Computed values

isolated neutral Cl–La atom pair, lowest electronic state found, head-on collision, vs. center-of-mass energy | scalar-relativistic LDA (remark: not checked against measurements) | classical turning point at 1 eV: 1.795 Å | classical turning point at 3 eV: 1.740 Å | classical turning point at 10 eV: 1.607 Å | classical turning point at 30 eV: 1.404 Å | classical turning point at 100 eV: 1.124 Å | classical turning point at 300 eV: 0.845 Å
an isolated pair of neutral Zn and Pt atoms, lowest electronic state found, head-on collision, by centre-of-mass energy | scalar-relativistic ωB97M-V (remark: not checked against measurements; lacks spin-orbit coupling, which matters here) | classical turning point at 1 eV: 1.866 Å | classical turning point at 3 eV: 1.768 Å | classical turning point at 10 eV: 1.593 Å | classical turning point at 30 eV: 1.382 Å | classical turning point at 100 eV: 1.122 Å
isolated neutral Xe–W atom pair, lowest electronic state found, head-on collision, vs. center-of-mass energy | scalar-relativistic PBE0 (remark: not checked against measurements; lacks spin-orbit coupling, which matters here) | classical turning point at 1 eV: 2.495 Å | classical turning point at 3 eV: 2.214 Å | classical turning point at 10 eV: 1.886 Å | classical turning point at 30 eV: 1.602 Å | classical turning point at 100 eV: 1.291 Å
isolated neutral S–Co atom pair, lowest electronic state found, head-on collision, vs. center-of-mass energy | scalar-relativistic Hartree-Fock (remark: not checked against measurements) | classical turning point at 1000 eV: 0.471 Å | classical turning point at 3000 eV: 0.3154 Å